Calculations on zinc-blende aluminum monophosphide (in the GaP lattice) with GGA-PBE yield a hole mass (harmonic mean over directions) of 0.355 m_e.
Calculations on GeO4Sn (space group Pmn21, orthorhombic) (+2.25% shear, axes [001] and [100]) with GGA-PBE (remark: doubtful: the differences between the cells may be largely numerical noise or rounding) yield a hole mass (harmonic mean over directions) of 1.512 m_e.
Calculations on Sc4GeO8 (space group C2/m) with GGA-PBEsol (remark: doubtful) yield a hole mass (harmonic mean over directions) of 6.356 m_e.
Calculations on N2ScY (space group P3m1, trigonal) with mBJ yield a hole mass (harmonic mean over directions) of 0.537 m_e.
With GGA-PBE, we obtain for Ge2HfO6Ti (space group Fm-3m, cubic) (in the Sn2HfTiO6 lattice) (remark: doubtful) a hole mass (harmonic mean over directions) of 1.573 m_e.
With GLLB-SC, we obtain for erniggliite (As2S6SnTl2) ((0001) plane strained biaxially by +1.2%) a hole mass (harmonic mean over directions) of 0.828 m_e.
With LDA, we obtain for ZnHgI4 (space group P-4m2) a hole mass (harmonic mean over directions) of 0.502 m_e.
Calculations on GeO8SiSn2 (space group C2, monoclinic) with GGA-PBEsol (remark: doubtful) yield a hole mass (harmonic mean over directions) of 4.342 m_e.
With PBE+D3(BJ), we obtain for rock-salt zinc monoxide ((001) plane strained biaxially by -1.6%) (remark: doubtful) a hole mass (harmonic mean over directions) of 0.748 m_e. Experimentally, unstrained ZnO (P63mc) has a hole mass of 0.59 m_e (overall value).
Calculations on Mo3Te8W (space group Imm2, orthorhombic) (uniaxial strain ε = -1.2% along [010]) with LDA yield a hole mass (harmonic mean over directions) of 1.292 m_e.
With GGA-PBEsol, we obtain for YSc4In3N8 (space group Pm) (+1% biaxial strain in the (001) plane) a hole mass (harmonic mean over directions) of 0.631 m_e, an energy relative to the unstrained cell of 2.943 meV/atom and a mean in-plane stress, positive in tension of 4.043 GPa.
With PBE+D3(BJ), we obtain for WMo3S3Se5 (space group P3m1) (+0.8% biaxial strain in the (0001) plane) a hole mass (harmonic mean over directions) of 0.897 m_e, an energy relative to the unstrained cell of 1.684 meV/atom and a mean in-plane stress, positive in tension of 1.912 GPa.
With GGA-PBEsol, we obtain for GeO6Si2 (space group C2, monoclinic) ((100) plane strained biaxially by -0.8%) (remark: doubtful) a hole mass (harmonic mean over directions) of 3.342 m_e.
With rev-vdW-DF2, we obtain for O6Si2Sn (space group C2, monoclinic) (uniaxial strain ε = +1% along [001]) a hole mass (harmonic mean over directions) of 2.901 m_e, an energy relative to the unstrained cell of 0.302 meV/atom and a uniaxial stress, positive in tension of 0.729 GPa.
With GGA-PBE, we obtain for nordenskiöldine (B2CaO6Sn) (under biaxial strain of -1.5% in the (10-10) plane, other dimensions fixed) (remark: doubtful) a hole mass (harmonic mean over directions) of 2.422 m_e.
With PBE+D3(BJ), we obtain for AlAs4B3 (space group P-6m2, hexagonal) a hole mass (harmonic mean over directions) of 0.464 m_e.